Computed values

Within DFT (r2SCAN), Mg3TiAu12 (P4/mmm) is found to have a formation energy of -0.3 eV per atom. Ca3ZnPu2N6 (C2/m) was studied in DFT (r2SCAN), where its formation energy equals -1.2 eV per atom. Within DFT (r2SCAN), Hf<sub>5</sub>In<sub>2</sub>Al (I4/mmm, no. 139) is found to have a formation energy of -0.3 eV per atom. Within r²SCAN+rVV10, Br<sub>2</sub>Cl (Cmcm, no. 63) is found to have a formation energy of 0.0 eV per atom. Within r²SCAN+U, Ba2TmCu3O6 (P4/mmm) is found to have a formation energy of -2.2 eV per atom. Within DFT (r2SCAN), LaMgAl (Imma, no. 74) is found to have a formation energy of -0.3 eV per atom. Cs5SbS4Br2 (Amm2) was studied in r²SCAN+rVV10, where its formation energy equals -1.4 eV per atom. Within DFT (r2SCAN), Y2ZnPtO6 (P21/c) is found to have a formation energy of -2.5 eV per atom. Within DFT (r2SCAN), Hf<sub>4</sub>Co<sub>7</sub>Ge<sub>6</sub> (Im-3m, no. 229) is found to have a formation energy of -0.5 eV per atom. Within DFT (r2SCAN), ScRh<sub>2</sub>Si<sub>2</sub> (I4/mmm, no. 139) is found to have a formation energy of -1.1 eV per atom. Within r²SCAN+rVV10, TlGeAsO<sub>4</sub> (P2<sub>1</sub>/m, no. 11) is found to have a formation energy of -1.4 eV per atom. Within DFT (r2SCAN), Zr<sub>2</sub>MnPt<sub>3</sub>Si<sub>4</sub> (P-4m2, no. 115) is found to have a formation energy of -0.9 eV per atom. Within DFT (r2SCAN), Pd<sub>3</sub>AgB (Pm-3m, no. 221) is found to have a formation energy of -0.2 eV per atom. Within r²SCAN+rVV10, Hg<sub>2</sub>SnS (P2<sub>1</sub>/m, no. 11) is found to have a formation energy of -0.2 eV per atom. Within DFT (r2SCAN), LiV<sub>2</sub>Se<sub>4</sub> (C2/m, no. 12) is found to have a formation energy of -1.0 eV per atom. CrRu<sub>3</sub>Ir<sub>12</sub> (P4/mmm, no. 123) was studied in DFT (r2SCAN), where its formation energy equals -0.1 eV per atom.